Zn interstitial in a-AlN, q = 0 e, averaged over the simulation cells; r²SCAN (remark: not checked against measurements; a learned potential made the glass; a lower path may be missing; charge or spin leaves the guest in some cells); E_m for migration 10 Å away from the lowest-energy site: 3.05 eV
clean W(110), reaction MoCl5 → MoCl4* + Cl* at a full inhibitor layer of aniline (bound by aniline → C6H6N* + ½ H2; 2.0 per nm²), lateral cell area 1.48 nm², under 10 Pa of gas; transition-state theory on optB88-vdW//r2SCAN+rVV10 (remark: not checked against measurements; an unconfirmed saddle; its electronic state is in doubt; other bonds change too; with estimated vibrations); log10 of the rate constant of the reverse reaction in s⁻¹ at 400 °C: 10.4; log10 of the reaction probability at 400 °C: 0.0
C49 HfSi2 [Cmcm, no. 63], Fuchs–Sondheimer p = 0, no grain-boundary scattering, averaged over orientations; PBEsol + a Boltzmann size-effect model (remark: not checked against measurements; its bulk resistivity comes from a calculation that missed its lab check); 295 K resistivity of a 5 nm-thick film: 45.0 μΩ·cm; 295 K resistivity of a 10 nm-thick film: 32.8 μΩ·cm; 295 K resistivity of a 20 nm-thick film: 26.1 μΩ·cm; 295 K resistivity of a 50 nm-thick film: 21.9 μΩ·cm
bare Si(100), with buckled dimers (p(2×2)), C atom (bonded to O and S, and to Si of the surface) of intact adsorbed COS, coverage 0.85 per nm²; HSE06 ΔSCF on r2SCAN+rVV10 geometries (remark: not checked against measurements; partly dissociated, with a bond stretched by over 18%; less sure, as electrons probably drifted into a level that the hole pulls down); C 1s BE shift (ref. C bound to O and S in COS gas): -4.08 eV
amorphous 2:1:1 indium-gallium-zinc oxide, In atom (bonded to 6 O; 3.84 Å from the defect) at an O vacancy holding one H (charge +1; as H on metal; the missing O was bonded to 1 In, 1 Ga and 1 Zn; nearest metals Zn at 1.7 Å, In at 2.1 Å, Ga at 2.5 Å, Ga at 3.0 Å and Zn at 3.6 Å); LAK on r2SCAN geometries (remark: such values missed their lab check, which had only other elements; a learned potential made the glass; includes a lasting rearrangement of the glass); ¹¹⁵In nuclear quadrupole coupling constant (C_Q): 285 MHz
HfO2(-111) (monoclinic, fluorinated, 18.3 F/nm²), one impact of a neutral 25 eV Ar atom, incident along the normal, aimed at a point 0.1 Å from the highest Hf atom, on a line that passes 0.54 Å from F 1.8 Å above the top and 0.10 Å from Hf at the top, slab at 0 K, depths below the host's highest atom, negative above it; r2SCAN molecular dynamics (remark: one trajectory, not a mean); increase in potential energy at t = 1.2 fs: 0.00 eV; increase in potential energy at t = 7.1 fs: 0.14 eV; increase in potential energy at t = 13.1 fs: 1.90 eV; increase in potential energy at t = 19.7 fs: 8.51 eV; increase in potential energy at t = 21.4 fs: 9.07 eV; increase in potential energy at t = 30.5 fs: 4.45 eV
polar orthorhombic (Pca21) Hf0.5Zr0.5O2 with Gd on 6.25% of the cation sites and compensating vacancies on 1.56% of the O sites, stress-free, one quasi-random Hf15Zr15Gd2O63 cell; r2SCAN+rVV10; CN_eff(O): 3.4; mean bond distance of O to its bonded neighbours: 2.141 Å
gas-phase DEA reaction GaH2 + e⁻ → GaH + H⁻; ωB97M-V//ωB97X-D3(BJ) (remark: not checked against measurements); thermochemical reaction threshold ΔE(0 K): 0.86 eV
amorphous Si2N2O with 1.7 NH2, 3.4 OH and 3.4 NH per nm², reaction NH2* + aniline → NHPh* + NH3 (surface group's replacement), 1.18 nm² surface cell; RPBE//r2SCAN+rVV10 (remark: not checked against measurements; its edge-sharing tetrahedra may be unusually reactive; one patch of a glass that a learned potential made); E_rxn (non-interacting reactants to non-interacting products): 0.28 eV; reaction energy from isolated reactants to adsorbed products (before desorption): 0.26 eV; energy required to desorb the gaseous product: 0.03 eV
the reaction CNCO* → CN* + CO* on Co(0001); optB88-vdW//rev-vdW-DF2 (remark: not checked against measurements); reaction energy for separately adsorbed reactants and products: -1.07 eV
gas-phase dissociative ionization e⁻ + Sr(C5Me5)2 → Sr(C5Me5)⁺ + C5Me5 + 2 e⁻; B2GP-PLYP-D3(BJ)//ωB97X-D3(BJ) (remark: not checked against measurements); thermochemical reaction threshold ΔE(0 K): 8.22 eV
isolated slab with 8 metal-atom layers built from bulk ferroelectric Pca21 Hf0.5Zr0.5O2 in the (001) orientation, P ∥ c, alternating Hf/Zr planes, 2 H2O(ads) per face and 1 H⁺ moved (P+ face → P− face) per 26 Å²; one-shot HSE06 on r2SCAN+rVV10 orbitals and geometries (remark: not checked against measurements; sensitive to the arrangement of H; the k-mesh can miss a band edge); χ (bulk CBM, P⁺ surface): 1.03 eV; E_vac − E_CBM(bulk) at the negative polar face: 0.31 eV